First-principles data

the study of doping limits (r2SCAN+rVV10, against HSE06's band edges) gives Y<sub>2</sub>ZnSe<sub>4</sub> (Pnma, orthorhombic) a p-type doping limit relative to the valence band maximum of 0.31 eV, an n-type pinning energy below the CBM of 0.37 eV and a lower of the n-type and p-type doping limits of 0.31 eV.
the study of doping limits (r2SCAN+rVV10, against HSE06's band edges) gives lead(II) oxide (Cmcm, orthorhombic) a p-type doping limit relative to the valence band maximum of 0.08 eV and an n-type pinning energy below the CBM of 0.22 eV.
the study of doping limits (r2SCAN+rVV10, against HSE06's band edges) predicts that hexagonal molybdenum ditelluride has a p-type doping limit relative to the valence band maximum of -1.20 eV and an n-type pinning energy below the CBM of -0.86 eV.
the study of doping limits (r2SCAN, against HSE06's band edges) predicts that PbZrO<sub>4</sub> (P2/c, monoclinic) has a p-type doping limit relative to the valence band maximum of 0.97 eV and an n-type pinning energy below the CBM of -0.08 eV.
the study of doping limits (r2SCAN, against HSE06's band edges) predicts that In<sub>3</sub>Ga<sub>5</sub>O<sub>9</sub>N<sub>2</sub> (P3m1, trigonal) has a p-type doping limit relative to the valence band maximum of 2.53 eV and an n-type pinning energy below the CBM of -0.89 eV.
the study of doping limits (r2SCAN+rVV10, against HSE06's band edges) predicts that Tl<sub>10</sub>Sr<sub>12</sub>O<sub>17</sub> (C2/m, monoclinic) has a p-type doping limit relative to the valence band maximum of 0.65 eV, an n-type pinning energy below the CBM of 0.75 eV and a lower of the n-type and p-type doping limits of 0.65 eV.
the study of doping limits (r2SCAN, against HSE06's band edges) predicts that ZnBe<sub>4</sub>Se<sub>5</sub> (I-4, tetragonal) has a p-type doping limit relative to the valence band maximum of -0.57 eV and an n-type pinning energy below the CBM of 0.73 eV.
the study of doping limits (r2SCAN+rVV10, against HSE06's band edges) gives PdSiO<sub>3</sub> (Pmma, orthorhombic) a p-type doping limit relative to the valence band maximum of -0.73 eV.
the study of doping limits (r2SCAN, against HSE06's band edges) gives zinc diphosphide (P2<sub>1</sub>/c, monoclinic) a p-type doping limit relative to the valence band maximum of -0.72 eV and an n-type pinning energy below the CBM of -0.24 eV.
the study of doping limits (r2SCAN+rVV10, against HSE06's band edges) predicts that ordered MoTe<sub>1.5</sub>Se<sub>0.5</sub> (P2<sub>1</sub>/m, monoclinic) has a p-type doping limit relative to the valence band maximum of -1.12 eV and an n-type pinning energy below the CBM of -0.92 eV.
the study of doping limits (r2SCAN, against HSE06's band edges) gives Na<sub>3</sub>BiO<sub>4</sub> (P2/c, monoclinic) a p-type doping limit relative to the valence band maximum of 1.14 eV and an n-type pinning energy below the CBM of -1.28 eV.
the study of doping limits (r2SCAN, against HSE06's band edges) predicts that Mg3Ga10Sn3P16 (P-43n) has a p-type doping limit relative to the valence band maximum of 0.80 eV, an n-type pinning energy below the CBM of 0.76 eV and a lower of the n-type and p-type doping limits of 0.76 eV.